Calculated properties

| crystal | system | theory | remark | zinc-67 quadrupolar coupling C_Q [MHz] |
|---|---|---|---|---|
| amorphous oxide of Ga and Zn in the atomic ratio 1:5 | Zn atom (bonded to 4 O at 1.94 to 2.06 Å) (the higher in coupling of 2 such), quenched sample no. 4, free of defects | r2SCAN with semicore states | such values missed their lab check; a learned potential made the glass; the sign means little, as η is near 1 | 17.2 |